First-principles data

Ge3Ni6Sb (#26) | r²SCAN | shear modulus 62 GPa | Young's modulus 166 GPa
La2N3Ru (#71) | r²SCAN | shear modulus 84 GPa | Young's modulus 215 GPa
CeMgZr3N6 (R3m) | r²SCAN | shear modulus 75 GPa | Young's modulus 197 GPa
La11ScSi12Zn12 (#155) | r²SCAN | shear modulus 60 GPa | Young's modulus 144 GPa
NbPt2 (Immm) | r²SCAN | shear modulus 114 GPa | Young's modulus 299 GPa
NiScSi2Ti (#12) | r²SCAN | shear modulus 85 GPa | Young's modulus 213 GPa
AgZn2IrO4 (P-3m1) | r²SCAN | shear modulus 37 GPa | Young's modulus 104 GPa
Sc2Nb3Al2Si2 (Pnma) | r²SCAN | shear modulus 78 GPa | Young's modulus 196 GPa
Ga12P11Sb (#8) | r2SCAN+rVV10 | shear modulus 54 GPa | Young's modulus 134 GPa
N5Nb4 (#119) | r²SCAN | shear modulus 200 GPa | Young's modulus 497 GPa
C8KNb12Se8 (#156) | r²SCAN | shear modulus 31 GPa | Young's modulus 78 GPa
K2LiO24Si8Ti4 (#2) | r²SCAN | shear modulus 32 GPa | Young's modulus 85 GPa